{"compound": "SrScAs", "space_group": "P4/nmm", "system": "(100) surface, 10.6 Å film", "method": "r2SCAN+SOC", "DOS near E_F (about ±0.2 eV) [states/eV per atom]": 0.756}